{"formula": "PdGe₁₁O₂₄", "sg": "P1̄", "xc": "r²SCANh", "mean atomic volume [A^3/atom]": 9}
{"formula": "BePdSe2", "sg": "P42/mmc", "xc": "r²SCAN", "mean atomic volume [A^3/atom]": 19}
{"formula": "BaIn4O7", "sg": "Cmcm", "xc": "HSEsol", "mean atomic volume [A^3/atom]": 14}
{"formula": "AlSi₂C₂N", "sg": "Cmc2₁", "xc": "r²SCAN+rVV10", "mean atomic volume [A^3/atom]": 10}